Computed values

hydroxylated m-ZrO2(001) with 7.5 bridging OH/nm², band of the antisymmetric Zr-O stretch of O bonded to Hf and two Zr (mixed with the skeletal bend at Hf bonded to three Cl and three O; one mode per cell) at the reacting site after the step O-H* + HfCl4 → O-HfCl3* + HCl, 1.1 nm² supercell | r²SCAN+rVV10 (remark: such values missed their lab check in r2SCAN+rVV10; the product may have lower forms; less sure, as it couples to atoms that were held) | harmonic vibrational wavenumber ν̃: 565 cm⁻¹
4H-carborundum, Cl_C–F_i pair, quasi-cubic C site, spin moment 0 μB in charge state +2 and 1 μB in charge state +1 | DFT (r2SCAN) (remark: such values missed their lab check) | photoluminescence linewidth at 0 K for recombination of a conduction-band electron with the defect in charge state +2: 0.28 eV | photoluminescence linewidth at 0 K for recombination of a valence-band hole with the defect in charge state +1: 0.44 eV
hafnium(IV) oxide (HfO2) [Pca2_1], point defect N_O, charge +1, at a 3-fold site of O, C1 symmetry, atom: the defect's N, with 1 O and 4 Hf as neighbours | DFT (r2SCAN) | maximum eigenvalue of the atom's 3×3 on-site Hessian block (all other atoms frozen): 24.3 eV/Å² | on-site IFC (intermediate axis, other atoms fixed): 15.5 eV/Å² | on-site force constant along the softest direction (all other atoms fixed): 9.65 eV/Å²
gaseous HN3, name: hydrazoic acid | G0W0@ωB97X-D3(BJ)//ωB97X-D3(BJ) | binding energy of the occupied level numbered 1 from the HOMO, degenerate sets counted once: 10.8 eV | binding energy of the occupied level numbered 2 from the HOMO, degenerate sets counted once: 12.3 eV | binding energy of the occupied level numbered 3 from the HOMO, degenerate sets counted once: 16.1 eV | binding energy of the occupied level numbered 4 from the HOMO, degenerate sets counted once: 17.7 eV | binding energy of the occupied level numbered 5 from the HOMO, degenerate sets counted once: 17.7 eV
tantalum(IV) carbide (TaC) [Fm-3m], freestanding [111]-oriented nanowire, 0.61 nm in diameter,, modeled as a periodic Ta10C10 cell of 20 atoms | PBEsol on rescaled r²SCAN geometries | highest atom-resolved magnetic moment: 0.21 μB | minimum local magnetic moment (negative if antiparallel to the largest): 0.00 μB | sum of local magnetic moments per 20-atom cell: 1.04 μB
Ge(111) with every top Ge atom bearing a single F, etch step (*Ge)3GeF + H2O(g) + H2O(g) → (*Ge)3Ge(OH) + HF(g) + H2O(g) (H2O replacing F, with a second H2O as the proton's relay), surface unit cell of 1.25 nm² | rev-vdW-DF2//r²SCAN+rVV10 (remark: r2SCAN+rVV10 missed its lab check on barriers) | ΔE‡ relative to the adsorbed state: 0.16 eV | transition state energy with respect to the separated reactants: -0.99 eV | ETS − E_products(ads): 0.05 eV | overall energy barrier, desorption included (largest energy rise from any state to any later state): 1.27 eV
(101)-oriented alpha-cristobalite SiO2 with 4.9 Q3 Si-OH surface sites per nm², band of the scissor of NH2 bonded to N (one mode per cell) at the reacting site after the step O-MoCl4* + N2H4 → O-MoCl3(NHNH2)* + HCl (earlier: MoCl5 binds at O-H and loses Cl as HCl), 1.6 nm² supercell | r²SCAN+rVV10 (remark: such values missed their lab check in r2SCAN+rVV10; the product may have lower forms) | harmonic vibrational wavenumber ν̃: 1649 cm⁻¹
wurtzite GaN [P63mc], B on Ga's site next to Mg on Ga's site, charge 0, spin 1/2, about C1 symmetry, nucleus: N with 4 Ga at 1.94 to 1.96 Å, 2.97 Å from the atom with the most spin | hybrid DFT (HSE06) | principal component of A(¹⁴N) with the smallest absolute value: 1.92 MHz | ¹⁴N principal hyperfine coupling constant (middle by magnitude): 1.92 MHz | A(¹⁴N) principal value (largest in magnitude): 9.28 MHz | core contribution to A_iso(¹⁴N): -2.37 MHz
clean (0001) surface of ruthenium, band of the symmetric Ru-Mo stretch of Mo bonded to three Cl and four Ru (mixed with the motion of the slab's own bonds; Mo-Cl stretch of Cl bonded to Mo and Ru; one mode per cell) at the reacting site after the step MoCl4* → MoCl3* + Cl* (earlier: MoCl5 dissociates at its bond to Cl), 1.0 nm² supercell | r²SCAN+rVV10 (remark: not checked against measurements; the product may have lower forms) | surface-normal component of the infrared intensity per cell: 0.0 km/mol
Co_Mo with an adjacent Se vacancy in freestanding single-layer 2H-MoSe2 | rev-vdW-DF2 (remark: not checked against measurements) | binding energy (> 0 is attractive) for neutral defects: 1.52 eV
Zr adatom on free-standing monolayer 2H-MoS2 | dielectric-dependent range-separated hybrid r²SCAN (remark: the same atoms are lower as another defect; a charge is only barely stable; such values missed their lab check) | (0/-) charge transition level above the VBM: 2.61 eV | (0/-) charge transition level below the CBM: 0.14 eV | (0/-1) transition level referenced to vacuum: -4.05 eV
aqueous conversion of [Pb(C2H3O2)(OH)(H2O)] (pyramidal, with the ion at the apex, singlet, ligand bound by 2 carboxyl O) to [Pb(C2H3O2)(OH)(H2O)3] (pentagonal pyramidal, singlet, ligand bound by 2 carboxyl O), balanced by liquid water; ligand, in any protonation state: acetate | ωB97M-V/SMD//B3LYP-D4 with 12 explicit outer waters and a learned potential's vibrations (remark: not checked against measurements; unsure by about 10 kJ/mol) | ΔG⦵ at 25 °C: 5.0 kJ mol⁻¹
amorphous Ga-Zn oxide (Ga:Zn = 1:5), Zn atom (bonded to 3 O and 1 H; to 4 O without the defect; 1.59 Å from the defect) at an O vacancy holding two H (charge 0; as two H on metals; the missing O was bonded to 4 Zn; nearest metals Zn at 1.6 Å, Zn at 2.1 Å, Zn at 2.1 Å, Zn at 2.7 Å and Zn at 3.5 Å) | LAK on r²SCAN geometries (remark: such values missed their lab check; a learned potential made the glass; includes a lasting rearrangement of the glass) | QCC C_Q for Zn-67: -21.4 MHz
unsupported (111) nanosheet comprising 10 cationic layers of orthorhombic Pca21-Hf0.5Zr0.5O2, polar c axis, layer-by-layer Hf/Zr ordering, no adsorbates | r²SCAN+rVV10 (remark: not checked against measurements) | interlayer spacing between cation layers 1 and 2 (numbered from the positively polarized surface): 2.951 Å | interlayer spacing between cation layers 2 and 3 (numbered from the positively polarized surface): 2.963 Å | interlayer spacing between cation layers 3 and 4 (numbered from the positively polarized surface): 2.964 Å | interlayer spacing between cation layers 4 and 5 (numbered from the positively polarized surface): 2.964 Å | interlayer spacing between cation layers 5 and 6 (numbered from the positively polarized surface): 2.964 Å | interlayer spacing between cation layers 6 and 7 (numbered from the positively polarized surface): 2.964 Å
reaction 5/2 AlH3(N(CH3)3)(g) + 1/4 [CuCl]4(g) → CuAl2(s) + 1/2 AlHCl2(g) + 5/2 N(CH3)3(g) + 7/2 H2(g) | optB88-vdW//rev-vdW-DF2 (remark: this method missed its lab check, putting depositions too far uphill) | electronic energy change of the reaction, ΔE: -0.96 eV | ΔG at 200 °C with each gas at 1 bar: -3.24 eV | ΔG at 300 °C with each gas at 1 bar: -3.68 eV | ΔG at 400 °C with each gas at 1 bar: -4.12 eV
hydroxylated (111)-oriented slab of bixbyite In2O3 with 3.4 bridged OH groups per nm², Hf atom (in C12H33HfN4; bonded to 4 N, and to O of the surface) of reacted Hf(NEtMe)4 (turned into C12H33HfN4 (with H from the slab, on O)), adsorption density 0.56 nm⁻² | r²SCAN ΔSCF on r²SCAN+rVV10 geometries (remark: not checked against measurements; other products may be lower; less sure for a transition metal in a compound) | Hf 4f7/2 binding energy shift relative to Hf bonded to 4 N in gas-phase Hf(NEtMe)4: 0.25 eV | ΔBE_initial(Hf 4f7/2) vs. Hf bonded to 4 N in gaseous Hf(NEtMe)4: 1.11 eV | final-state (screening) contribution to the Hf 4f7/2 core-level shift relative to Hf bonded to 4 N in gaseous Hf(NEtMe)4: -0.86 eV
interstitial oxygen near the interface between Si4O5N2 and Si(001), 2.7 Å into the amorphous Si4O5N2 from interface 1, bonded to 1 N + 1 Si at charge 0, bonded to 2 Si at charge -2, Fermi level at the VBM of Si, against O2 molecules | HISS (remark: one site in one model; not checked against measurements) | formation energy, charge state 0: 0.06 eV | formation energy, charge state -2: 1.64 eV
elementary step Si3H8* → SiH3SiH2SiH2* + H* on the Si-terminated (110) surface of Mo3Si at a preadsorbed Si coverage of 8.9 nm⁻², 1.35 nm² surface supercell | optB88-vdW//rev-vdW-DF2 (remark: the same calculation in rev-vdW-DF2 missed its lab check on clean surfaces' barriers; it binds differently on the clean surface) | change in apparent activation energy relative to the clean surface, both measured from the gas phase: 1.61 eV
Ga diffusion along the Σ5 (310)[001] symmetric tilt grain boundary in fcc Cu | DFT (r2SCAN) (remark: this method missed its lab check) | energy penalty for substitutional occupancy by Ga relative to its most stable state there: 0.00 eV | energy of the Ga_Cu–V_Cu pair relative to the most stable Ga state there: 0.58 eV | relative energy of the Ga interstitial or interstitialcy, referenced to the most stable Ga state there: 0.31 eV
2H-MoTe2:V (P63/mmc, [V] = 4.1×10²⁰ cm⁻³, 3.12% of Mo sites), layered crystal in bulk form, neutral dopant superlattice, r2SCAN+rVV10 cell parameters of the undoped host, SOC excluded | TASK on r²SCAN+rVV10 geometries (remark: not checked against measurements) | doping-induced shift of the lowest sublevel of the split valence band edge: -0.268 eV | spectral weight of the lowest sublevel of the split valence band edge: 7 % | doping-induced shift of the second-lowest VBM-derived level: 0.059 eV | second-lowest-sublevel spectral weight of the split valence band edge Ev: 91 %
clean β-Si3N4(0001) surface, F atom (in F4Mo; bonded to Mo, and to Si of the surface) of reacted MoF6 (split into F3Mo (on N) and 3 × F (on Si)), adsorption density 0.67 nm⁻² | r²SCAN ΔSCF on r²SCAN+rVV10 geometries (remark: not checked against measurements; the surface is metastable, as it has a lower form; other products may be lower) | ΔBE(F 1s) vs. F bonded to Mo in MoF6(g): -0.49 eV | F 1s binding-energy shift excluding final-state relaxation, relative to F bound to Mo in gaseous MoF6: 0.15 eV | F 1s BE shift due to final-state effects, referenced to F bound to Mo in MoF6 vapor: -0.64 eV
am-Ga2O3, O atom (bonded to 3 Ga at 1.84 to 2.07 Å), non-defective cell, melt-quench realization 7 | r²SCAN with semicore states (remark: such values missed their lab check; a learned potential made the glass) | ¹⁷O quadrupole coupling C_Q (eQV_zz/h): 5.53 MHz
clean C54-TiSi2(001), O atom (bonded to C and Ti, and to Ti of the surface; one of 2 alike) of intact adsorbed Ti(OiPr)4, adsorption density 0.64 nm⁻² | r²SCAN ΔSCF on r²SCAN+rVV10 geometries (remark: not checked against measurements; the thin slab distorts; the surface is metastable, as it has a lower form) | core-level O 1s binding-energy shift (relative to O bonded to C and Ti in gaseous Ti(OiPr)4, after adding the adsorbate-free surface's work function): -1.24 eV | initial-state part of the O 1s shift (relative to O bonded to C and Ti in gaseous Ti(OiPr)4, after adding the adsorbate-free surface's work function): 0.88 eV | final-state (screening) part of the O 1s shift (relative to O bonded to C and Ti in gaseous Ti(OiPr)4, after adding the adsorbate-free surface's work function): -2.12 eV
gaseous In(iPr-fmd)2, name: bis(N,N'-diisopropylformamidinato)indium | binary-encounter-Bethe (BEB) theory on Hartree-Fock orbitals with an ωB97M-V threshold (remark: this method missed its lab check) | peak electron-impact total ionization cross section (TICS): 47.2 Å²